Calculated properties

Compound	System	Method	Remark	Result
bare Mo(110)	reaction Ru(EtCp)2 → C14H17Ru* + H* (by C-H scission; Ru(EtCp)2 = bis(ethylcyclopentadienyl)ruthenium), 1.12 nm² cell	optB88-vdW//r2SCAN+rVV10	not checked against measurements	reaction energy (from the separated reactants to the adsorbed products, with the surface annealed) -3.70 eV
reaction TiBr4* + SiH3* → TiBr3* + SiH3Br* on Si-terminated TiSi(210) (axes b < c < a)	-	r2SCAN+rVV10//rev-vdW-DF2	this method puts whole depositions too far uphill	reaction energy (each species adsorbed separately) -0.14 eV
amorphous HfO2 with 6.7 OH per nm²	reaction [C5H7O2]* + MoCl5 → Cl* + [C5H7O2]MoCl4* at a full inhibitor layer of acetylacetone (enol) (bound by Hacac + OH* → C5H7O2* + H2O; 3.3 per nm²), less one molecule per cell,, 1.19 nm² cell	rev-vdW-DF2//r2SCAN+rVV10	not checked against measurements; one patch of a glass that a learned potential made	reaction energy (from the separated reactants to the adsorbed products) -0.12 eV
CH2C(CH2)OH* → CH2C(CH)OH* + H* on Ni(111)	-	optB88-vdW//rev-vdW-DF2	not checked against measurements	reaction energy (each species adsorbed separately) -0.06 eV
the reaction CH3CH(CH3)C(CH3)CH3* → CH3C(CH3)C(CH3)CH3* + H* on Ru(10-11)	-	optB88-vdW//rev-vdW-DF2	not checked against measurements	reaction energy (each species adsorbed separately) -0.60 eV
the reaction dmbd* → CH3C(CH)C(CH2)CH3* + H* on Ru/Si-terminated CsCl-type RuSi(110)	dmbd: 2,3-dimethylbutadiene	RPBE//rev-vdW-DF2	not checked against measurements	reaction energy (each species adsorbed separately) 0.47 eV
α-cristobalite SiO2(101) terminated by 4.9 non-geminal single silanol groups per nm²	reaction O-H* + Mo(NMe2)4 → O-Mo(NMe2)3* + HNMe2 (first ligand exchange), A = 1.63 nm² per surface cell	HSE06-D3(BJ)//r2SCAN+rVV10	not checked against measurements; a structure isn't fully relaxed	reaction energy (from the separated reactants to the separated products) -0.67 eV
AlN(0001), with NH2 on three in four of the top Al atoms and NH3 on the rest	reaction NH2* + Hacac → acac* + NH3 (Hacac = acetylacetone (enol)), 1.00 nm² cell	rev-vdW-DF2//r2SCAN+rVV10	not checked against measurements; the polar slab has an unscreened field	reaction energy (from the separated reactants to the separated products) 0.76 eV
CH3NH2_ads → CH3_ads + NH2_ads on Mo2N(001) (β phase, Mo/N surface termination)	-	r2SCAN+rVV10//rev-vdW-DF2	not checked against measurements	reaction energy (each species adsorbed separately) -0.55 eV
the reaction Cu(iPr-amd)* + O* → Cu(CH3CH(CH3)NC(CH3)NC(CH3)CH3)* + OH* on Cu(111)	iPr-amd: N,N'-diisopropylacetamidinate	r2SCAN+rVV10//rev-vdW-DF2	this method puts whole depositions too far uphill	reaction energy (each species adsorbed separately) -0.54 eV
the reaction Al(N(CH3)2)3F* → Al(N(CH3)2)2F* + N(CH3)2* on Al-terminated RuAl(100)	-	optB88-vdW//rev-vdW-DF2	this method puts whole depositions too far uphill	reaction energy (each species adsorbed separately) -0.30 eV
OH-terminated amorphous Al2O3 (7.2 OH nm⁻²)	reaction O-H* + Ti(NMe2)4 → O-Ti(NMe2)3* + HNMe2 (Ti(NMe2)4 = tetrakis(dimethylamido)titanium), A = 1.11 nm² per cell	r2SCAN+rVV10	not checked against measurements; one patch of a glass that a learned potential made; other bonds change too; the slab has a lower form	reaction energy (from the separated reactants to the separated products) -2.06 eV
hydrogenated amorphous SiCN with 39 atomic percent hydrogen (simulated as Si36N22C28H54)	reaction Si-N + H2O → Si-OH + H-N of one molecule with one Si-N bond, typical-bond average, N = 3	rev-vdW-DF2 on r2SCAN+rVV10 geometries	the same calculation in r2SCAN+rVV10 missed its lab check on reaction energies; the glass is a bond-switching model; at some sites the attacked bond doesn't fully break	reaction energy (from the free gas and the empty glass, negative if favourable) 0.62 eV
reaction MoO2Cl2* + SiCl3* → MoO2Cl* + SiCl4* on Si-terminated hexagonal MoSi2(10-11)	-	optB88-vdW//rev-vdW-DF2	this method puts whole depositions too far uphill	reaction energy (each species adsorbed separately) 0.26 eV
H-terminated Si(001)-(2×1)	reaction SnCl4(g) + H* → SnCl3* + HCl(g) (exchange with a surface group; the two bonds swap partners) at a surface Ge atom next to Ge, A = 2.36 nm² per surface cell	ωB97M-V//r2SCAN+rVV10	not checked against measurements; other bonds change too	reaction energy (from the separated reactants to the separated products) -0.57 eV; reaction energy (from the separated reactants to the adsorbed products, before desorption) -0.84 eV; desorption energy of the gaseous product 0.27 eV